First-principles data

When Ba₂CdAlSi₂ (Pmm2) is calculated with r2SCAN, the D<sub>calc</sub> is 4.48 g/cc, the energy above the lowest-energy combination of other phases is 12 meV atom⁻¹, the E<sub>coh</sub> is 3.46 eV atom⁻¹ and the density of states at the Fermi level is 0.54 per eV per atom. We ran r2SCAN on orthorhombic Li<sub>4</sub>CuZnO<sub>4</sub> (No. 25) and found that its ferromagnetic stabilization energy relative to the lowest competing magnetic order is -2.4 meV per magnetic atom. We ran PBEsol+DMFT at 600 K with J = 0.3 eV, paramagnetic on rhombohedral NiPdO<sub>2</sub> (No. 166) (j: 0.3, double counting: following, kelvin: 600) and found that its DMFT-calculated electronic gap of the paramagnet is 0.0 eV, its effective mass enhancement from dynamical mean-field theory is 2.0, its Sommerfeld constant per formula unit calculated within DMFT is 16.4 mJ/(mol K²), its largest PM-state long-lived site magnetic moment along one axis calculated with DMFT is 0.6 μB and its maximum instantaneous local moment along a single axis (DMFT) is 1.27 μB. When trigonal Zr<sub>3</sub>N<sub>2</sub>Se<sub>2</sub>I<sub>2</sub> (No. 164) is calculated with r2SCAN+rVV10, the D<sub>calc</sub> is 5.79 g/cc, the energy above the lowest-energy combination of other phases is 17 meV atom⁻¹ and the E<sub>coh</sub> is 5.60 eV atom⁻¹. When hexagonal Zr<sub>2</sub>Be<sub>3</sub>Si (No. 187) is calculated with r2SCAN, the bulk modulus B is 136 GPa. When WCl3 (Pm-3m) (transition: Néel) is calculated with r2SCAN+U+rVV10 fit to orders, mean field, the T_N^MF (total-energy mapping) is 701 K. We ran r2SCAN+rVV10 on hexagonal BCl<sub>3</sub> (boron trichloride) (No. 176) and found that its bulk modulus B is 8 GPa. We ran r2SCAN on orthorhombic Zr<sub>3</sub>BiN (No. 63) and found that its bulk modulus B is 132 GPa. When tetragonal LiAg<sub>2</sub>NbSe<sub>4</sub> (No. 111) is calculated with r2SCAN, the ΔH<sub>f</sub> is -0.73 eV atom⁻¹. We ran r2SCAN+U on rhombohedral CeYb<sub>4</sub>O<sub>5</sub> (No. 166) and found that its D<sub>calc</sub> is 10.74 g/cc, its energy above the lowest-energy combination of other phases is -2 meV atom⁻¹ and its density of states at the Fermi level is 0.77 per eV per atom. When orthorhombic LiSiBO<sub>4</sub> (No. 20) is calculated with DD-r2SCANH, the calculated E<sub>gap</sub> is 10.60 eV. We ran r2SCAN+U on rhombohedral MgCoFe<sub>4</sub>O<sub>8</sub> (No. 160) and found that its magnetization M is 0.50 μB per atom. We ran r2SCAN on rhombohedral KGeH<sub>3</sub> (potassium germyl) (No. 160) and found that its Bader charge on H is -0.43 e. We ran r2SCAN on rhombohedral Ti<sub>5</sub>Mo<sub>2</sub>C<sub>3</sub>N<sub>4</sub> (No. 166) and found that its bulk modulus B is 311 GPa. We ran r2SCAN on Li2Rh4Sn3 (R-3m) and found that its ΔH<sub>f</sub> is -0.51 eV atom⁻¹. Experiment gives Hg2Cl2 (I4/mmm) a formation enthalpy of -265 kJ/mol (298 K). We ran r2SCAN+rVV10 on orthorhombic HgCl (mercurous chloride) (No. 33) and found that its ΔH<sub>f</sub> is -0.71 eV atom⁻¹. When tetragonal U<sub>3</sub>SbO<sub>4</sub> (No. 123) is calculated with r2SCAN, the volume per atom is 17.3 Å³ per atom. We ran r2SCAN on tetragonal Ti<sub>2</sub>Ni<sub>2</sub>In (No. 127) and found that its D<sub>calc</sub> is 7.39 g/cc, its energy above the lowest-energy combination of other phases is 5 meV atom⁻¹, its E<sub>coh</sub> is 4.65 eV atom⁻¹ and its density of states at the Fermi level is 0.53 per eV per atom. We ran r2SCAN on orthorhombic Gd<sub>2</sub>AgAu<sub>2</sub> (No. 71) and found that its bulk modulus B is 89 GPa. We ran r2SCAN on hexagonal V<sub>4</sub>GeBC<sub>2</sub> (No. 187) and found that its magnetization M is 0.00 μB per atom. We ran the learned potential PET-OMat (on structures that it relaxed and DFT didn't) on monoclinic Li<sub>3</sub>FeSiO<sub>5</sub> (No. 5) (ion: Li, by: vacancy) and found that its Li vacancy migration barrier from a machine-learned potential is 0.74 eV and its Li vacancy migration barrier for 3D diffusion (machine-learning potential) is 0.87 eV. We ran HSEsol on orthorhombic Rb<sub>2</sub>TiTeSe<sub>2</sub> (No. 63) and found that its magnetization M is 0.00 μB per atom. When rhombohedral CsK(ClO<sub>4</sub>)<sub>2</sub> (No. 166) is calculated with r2SCAN+rVV10, the modulus of rigidity (G) is 8 GPa and the Young's modulus (Y) is 21 GPa. We ran r2SCAN on orthorhombic TiCoGe (No. 62) and found that its site magnetic moment (max.) is 0.91 μB, its spontaneous magnetization is 0.24 T, its absolute spin polarisation at the Fermi level is 7 % and its ferromagnetic stabilization energy relative to the lowest competing magnetic order is 6 meV per magnetic atom.